Relaxed structures from a DFT study of the etch step H(g) → H (on the site's neighbour N), with none of the surface's bonds parted (the first reaction of H• near the Si-N back bond (to *NH) of (*N)2(*NH)SiF) on amorphous Si3N4 with 4.3 F and 4.3 NH per nm²

They can include metastable forms, forms that only their symmetry keeps from distorting, and reference structures, such as a clean host or a free molecule. Many lattices were held, and may come from another functional. Learned potentials proposed many of the starting structures, and made any amorphous part.

A slab (5 F, 19 H, 41 N and 31 Si atoms, net moment 1 μB), relaxed in r2SCAN+rVV10 with the first 39 atoms held:
96
Lattice="10.7284 0 0 0.5929 10.8538 0 0 0 22.5" pbc="T T F"
H 2.188 4.547 6
H 5.754 2.33 6.18
H 10.494 4.261 6.169
H 3.997 7.335 6.398
H 6.981 8.052 6.418
H 3.483 2.948 6.589
H 6.258 10.457 6.727
H 5.228 4.859 6.786
Si 1.007 4.577 6.898
H 1.956 8.568 7.009
H 10.335 1.802 7.179
N 3.734 6.919 7.282
Si 5.192 1.868 7.478
N 3.711 2.662 7.536
N 8.811 6.255 7.483
H 2.967 10.382 7.474
N 5.474 0.144 7.553
H 8.732 0.884 7.606
H 11.187 8.916 7.608
N 0.959 6.191 7.706
Si 7.428 7.49 7.714
N 8.138 0.096 7.828
Si 4.791 5.75 7.882
Si 2.231 7.385 7.867
N 10.335 8.554 8.019
N 1.193 3.546 8.275
Si 10.277 6.88 8.401
N 3.258 10.443 8.433
Si 10.619 2.415 8.501
N 6.178 6.616 8.522
Si 6.697 0.455 8.707
N 6.376 2.136 8.839
Si 2.889 3.427 8.774
Si 9.291 9.658 8.783
Si 8.696 4.95 8.914
N 7.897 8.588 8.904
N 9.094 3.269 8.985
N 3.942 4.813 9.137
N 2.371 7.853 9.543
Si 2.267 0.799 9.619
N 0.542 1.136 9.56
Si 3.482 9.263 9.637
Si 7.494 3.034 9.815
N 9.795 5.96 9.792
N 7.267 4.741 9.88
N 3.086 2.269 10.002
N 4.979 8.641 10.028
Si 6.638 8.918 10.035
Si 6.42 6.2 10.211
N 7.105 10.533 10.348
N 9.645 10.508 10.314
Si 3.925 5.096 10.827
N 3.425 10.565 10.811
Si 10.524 0.255 10.892
Si 1.957 7.068 11.109
N 7.054 7.582 11.069
N 5.007 6.294 11.236
N 2.297 5.338 11.277
N 7.784 2.455 11.419
Si 10.016 5.75 11.46
Si 8.427 10.319 11.517
Si 3.657 2.458 11.632
N 4.648 3.802 11.638
Si 4.689 7.945 11.636
N 0.959 9.678 11.621
N 11.098 7.052 11.744
N 10.495 4.108 11.83
N 3.026 7.997 12.146
N 4.748 1.27 12.219
Si 9.422 2.743 12.232
N 10.479 1.358 12.255
Si 1.429 4.243 12.343
Si 4.374 10.709 12.267
Si 10.635 8.563 12.434
N 8.956 8.851 12.374
Si 6.466 1.745 12.486
H 4.997 4.089 12.548
N 8.702 6.019 12.529
Si 7.917 7.507 12.505
N 2.206 2.709 12.564
N 5.268 9.274 12.617
N 7.364 0.369 12.882
Si 2.131 9.364 12.857
Si 1.27 1.4 13.212
H 8.613 5.389 13.317
N 2.926 10.844 13.315
H 5.543 9.134 13.582
F 6.318 2.77 13.696
F 8.975 3.041 13.734
F 1.407 4.944 13.779
F 7.022 7.555 13.83
H 8.104 10.822 13.797
N 0.86 8.778 13.878
H 0.952 8.098 14.62
F 0.801 1.789 14.672
H 10.177 10.446 14.82

A slab (5 F, 19 H, 41 N and 31 Si atoms, net moment 1 μB), relaxed in r2SCAN+rVV10 with the first 39 atoms held:
96
Lattice="10.7284 0 0 0.5929 10.8538 0 0 0 22.5" pbc="T T F"
H 2.188 4.547 6
H 5.754 2.33 6.18
H 10.494 4.261 6.169
H 3.997 7.335 6.398
H 6.981 8.052 6.418
H 3.483 2.948 6.589
H 6.258 10.457 6.727
H 5.228 4.859 6.786
Si 1.007 4.577 6.898
H 1.956 8.568 7.009
H 10.335 1.802 7.179
N 3.734 6.919 7.282
Si 5.192 1.868 7.478
N 3.711 2.662 7.536
N 8.811 6.255 7.483
H 2.967 10.382 7.474
N 5.474 0.144 7.553
H 8.732 0.884 7.606
H 11.187 8.916 7.608
N 0.959 6.191 7.706
Si 7.428 7.49 7.714
N 8.138 0.096 7.828
Si 4.791 5.75 7.882
Si 2.231 7.385 7.867
N 10.335 8.554 8.019
N 1.193 3.546 8.275
Si 10.277 6.88 8.401
N 3.258 10.443 8.433
Si 10.619 2.415 8.501
N 6.178 6.616 8.522
Si 6.697 0.455 8.707
N 6.376 2.136 8.839
Si 2.889 3.427 8.774
Si 9.291 9.658 8.783
Si 8.696 4.95 8.914
N 7.897 8.588 8.904
N 9.094 3.269 8.985
N 3.942 4.813 9.137
N 2.371 7.853 9.543
Si 2.257 0.801 9.622
N 0.533 1.139 9.567
Si 3.463 9.268 9.643
N 9.79 5.962 9.794
Si 7.518 3.011 9.851
N 7.266 4.728 9.898
N 3.059 2.276 10.02
N 4.964 8.655 10.05
Si 6.625 8.893 10.027
Si 6.415 6.183 10.215
N 9.65 10.525 10.309
N 7.08 10.514 10.355
Si 3.903 5.105 10.83
N 3.366 10.553 10.823
Si 10.535 0.269 10.91
Si 1.932 7.09 11.109
N 7.06 7.571 11.062
N 4.998 6.298 11.238
N 2.28 5.37 11.281
N 8.03 2.439 11.39
Si 10.014 5.768 11.464
Si 8.416 10.334 11.451
Si 4.658 7.947 11.646
N 0.925 9.675 11.634
Si 3.581 2.446 11.677
N 4.546 3.816 11.702
N 11.066 7.088 11.728
N 10.54 4.163 11.873
Si 6.342 1.955 12.159
Si 9.522 2.78 12.227
N 2.997 8.002 12.165
N 4.603 1.255 12.321
N 10.504 1.34 12.296
Si 4.291 10.7 12.3
Si 1.453 4.292 12.393
Si 10.589 8.58 12.441
N 8.898 8.917 12.395
Si 7.892 7.525 12.513
N 2.157 2.726 12.624
H 4.866 4.112 12.619
N 8.714 6.058 12.552
N 5.244 9.271 12.654
N 7.231 0.472 12.853
Si 2.072 9.347 12.891
Si 1.26 1.39 13.272
H 8.623 5.428 13.34
H 7.215 10.698 13.386
N 2.87 10.807 13.362
H 7.975 0.774 13.488
F 6.351 2.866 13.498
F 9.053 3.005 13.747
H 5.294 9.07 13.65
F 1.471 5.016 13.817
F 7.008 7.566 13.844
N 0.789 8.771 13.895
H 0.878 8.069 14.618
F 0.788 1.758 14.737

A slab (5 F, 19 H, 41 N and 31 Si atoms, net moment 1 μB), relaxed in r2SCAN+rVV10 with the first 39 atoms held:
96
Lattice="10.7284 0 0 0.5929 10.8538 0 0 0 22.5" pbc="T T F"
H 2.188 4.547 6
H 5.754 2.33 6.18
H 10.494 4.261 6.169
H 3.997 7.335 6.398
H 6.981 8.052 6.418
H 3.483 2.948 6.589
H 6.258 10.457 6.727
H 5.228 4.859 6.786
Si 1.007 4.577 6.898
H 1.956 8.568 7.009
H 10.335 1.802 7.179
N 3.734 6.919 7.282
Si 5.192 1.868 7.478
N 3.711 2.662 7.536
N 8.811 6.255 7.483
H 2.967 10.382 7.474
N 5.474 0.144 7.553
H 8.732 0.884 7.606
H 11.187 8.916 7.608
N 0.959 6.191 7.706
Si 7.428 7.49 7.714
N 8.138 0.096 7.828
Si 4.791 5.75 7.882
Si 2.231 7.385 7.867
N 10.335 8.554 8.019
N 1.193 3.546 8.275
Si 10.277 6.88 8.401
N 3.258 10.443 8.433
Si 10.619 2.415 8.501
N 6.178 6.616 8.522
Si 6.697 0.455 8.707
N 6.376 2.136 8.839
Si 2.889 3.427 8.774
Si 9.291 9.658 8.783
Si 8.696 4.95 8.914
N 7.897 8.588 8.904
N 9.094 3.269 8.985
N 3.942 4.813 9.137
N 2.371 7.853 9.543
Si 2.267 0.799 9.619
N 0.543 1.138 9.56
Si 3.482 9.263 9.637
Si 7.495 3.033 9.815
N 9.794 5.96 9.791
N 7.268 4.739 9.882
N 3.085 2.269 10.002
N 4.98 8.64 10.026
Si 6.639 8.916 10.037
Si 6.419 6.198 10.211
N 7.104 10.531 10.346
N 9.644 10.513 10.312
Si 3.923 5.097 10.827
N 3.426 10.565 10.811
Si 10.525 0.255 10.891
Si 1.953 7.072 11.11
N 7.058 7.577 11.066
N 5.007 6.293 11.237
N 2.295 5.341 11.278
N 7.785 2.449 11.417
Si 10.016 5.752 11.46
Si 8.426 10.327 11.516
Si 3.656 2.457 11.631
N 4.642 3.805 11.642
Si 4.684 7.944 11.634
N 0.959 9.678 11.615
N 11.094 7.055 11.743
N 10.495 4.11 11.826
N 3.024 7.997 12.147
N 4.749 1.269 12.213
Si 9.423 2.744 12.231
N 10.479 1.359 12.252
Si 1.428 4.243 12.341
Si 4.376 10.707 12.269
Si 10.633 8.568 12.438
N 8.951 8.857 12.373
Si 6.466 1.749 12.486
N 8.705 6.021 12.533
Si 7.918 7.508 12.504
N 2.206 2.709 12.566
H 4.987 4.091 12.554
N 5.273 9.27 12.612
N 7.38 0.384 12.888
Si 2.125 9.362 12.859
Si 1.268 1.4 13.209
H 8.633 5.403 13.333
N 2.925 10.843 13.312
H 5.527 9.127 13.583
F 6.308 2.782 13.688
F 8.975 3.047 13.73
F 1.399 4.94 13.779
F 7.028 7.559 13.833
H 7.991 10.766 13.78
N 0.853 8.789 13.877
H 0.951 8.106 14.616
F 0.796 1.781 14.67
H 4.536 0.341 14.977
